Q: What does ωB97X-D3(BJ) give for the transition state of the gas-phase ligand exchange Ir(EtCp)(cod) + AlH3 → IrH(cod) + AlH2(EtCp) (singlet path, step 1 of 2; cod: 1,5-cyclooctadiene)?
A: The interatomic distance R(Ir-C) for the bond cleaved during the reaction is 2.17 Å, the Mayer bond order of the reaction's scissile Ir–C bond is 1.59, the interatomic distance R(Al-H) for the bond cleaved during the reaction is 1.60 Å, the Mayer bond order of the reaction's scissile Al–H bond is 0.80, the Ir-H bond distance (bond that forms during the reaction) is 2.32 Å and the bond order (Mayer) of the Ir–H bond formed on going from reactants to products is 0.14.